First-principles data

compound	symmetry	case	functional	result	lab value
GdY3Ni4Sb4	P-43m	-	DFT (PBEsol)	largest spin moment on one atom 6.810 μB	-
ZrTiO4	Cmmm	-1.6% (100) biaxial strain	DFT (PBEsol)	lowest optical phonon at the zone centre (negative if imaginary) -60.03 cm⁻¹	-
BaCaTi2O6	Fm-3m	+2.4% (001) biaxial strain	rigid-ion Morse (force field)	volume 12.5 Å³/atom	-
Al	Fm-3m	-	r2SCAN meta-GGA	bulk modulus 93 GPa	bulk modulus 76 GPa (fcc, 298 K, from elastic constants)
Cs2SiCl2F4	I4/mmm	+0.5% (110) biaxial strain	vdW-DF-C09	hole mass (harmonic mean over directions) 1.862 m_e; energy relative to the unstrained cell 0.122 meV/atom; mean in-plane stress, positive in tension 0.180 GPa	-
TiSn2HfO8	P-1	-	PW91	hole mass (harmonic mean over directions) 1.800 m_e	-
Hf3TaTi4Si8	Pm	-	DFT (PBEsol)	calculated band gap 0.00 eV	-
InAl2As3	P3m1	-3% (0001) biaxial strain	r2SCAN meta-GGA	volume 23.6 Å³/atom	-